First-principles data

amorphous SiO2 surface with 4.1 OH groups per nm², band of the O-H stretch of hydrogen-bonded OH bonded to Si (the lower in wavenumber of 2 such; one mode per cell) at the reacting site before the step O-H* + O-Hf(OH)3* → (O)2Hf(OH)2* + H2O (earlier: HfCl4 binds at O-H and loses Cl as HCl, then H2O replaces the grafted group's Cl with OH, releasing HCl (three times)), 1.5 nm² cell by rev-vdW-DF2 (remark: such values missed their lab check in r2SCAN+rVV10; one small patch, and a learned potential made the glass) → band position (harmonic approximation) 2994 cm-1
clean m-HfO2(-111), Cl atom (in Cl3Ti; bonded to Ti, and to 2 Hf of the surface) of the adsorbed product of the step TiCl3* → TiCl2* + Cl* (earlier: TiCl4 dissociates at its bond to Cl), coverage 0.76 per nm² by r²SCAN ΔSCF on r²SCAN+rVV10 geometries (remark: not checked against measurements; the product may have lower forms) → Cl 2p3/2 core-level shift (CLS) from the line of Cl bound to Ti in gas-phase TiCl4 -2.24 eV, initial-state contribution to the Cl 2p3/2 core-level shift relative to Cl bonded to Ti in gas-phase TiCl4 -1.05 eV, electronic relaxation part of the chlorine 2p3/2 XPS shift, referenced to Cl attached to Ti in TiCl4 vapour -1.19 eV
orthorhombic Pmc2₁ MgZnO2 with Ge at 1.3×10²¹ cm⁻³ on 6.25% of Mg sites, ordered alloy, periodic array of neutral dopants, at the undoped r2SCAN lattice, no spin-orbit coupling by TASK on r²SCAN geometries (remark: not checked against measurements) → energy of the lowest split conduction-band-edge level in the doped crystal relative to the undoped edge -2.296 eV, Bloch spectral weight of the lowest-lying level of the split CB edge 16 %, energy of the second-lowest split conduction-band-edge level in the doped crystal relative to the undoped edge 0.332 eV, Bloch spectral weight of the next-to-lowest level of the split CB edge 80 %
quartz-type GeO2, P_Ge–Y_Ge pair, charge +1, spin 1/2, about C1 symmetry, nucleus: Y with 6 O at 2.04 to 3.00 Å, part of the defect, 2.48 Å from the atom with the most spin by HSE (remark: a lower, rearranged state exists; the isotropic part lacks core polarization) → ⁸⁹Y principal hyperfine coupling constant (smallest in magnitude) 4.81 MHz, yttrium-89 principal hyperfine coupling of intermediate magnitude 4.89 MHz, largest-magnitude principal value of the ⁸⁹Y hyperfine tensor 5.01 MHz